First-principles data

Compound; Symmetry; Case; Method; Result; measured
ZrNbC2; P4/mmm, No. 123; Pb_Zr center, 1 in 8; DFT (PBE); electronic density of states near the Fermi level (within about 0.4 eV) 0.304 states/eV per atom; -
Si3C; P-4m2; P substituting for Si (next to 2 C), 8.33% P; GFN1-xTB (tight binding); electronic density of states near the Fermi level (within about 0.4 eV) 0.189 states/eV per atom; -
C49 TiSi2; Cmcm; (001) surface, 7.1 Å film; DFT (PBEsol); "mean NN distance 2.458 Å; height difference between the highest and lowest nuclei in the film 5.544 Å; closest atom–atom distance 2.373 Å"; -
rhombohedral sodium niobate; R3c, No. 161; -; HSE06 hybrid DFT; calculated Eg 4.02 eV; NaNbO3 (Pbcm): band gap = 3.48 eV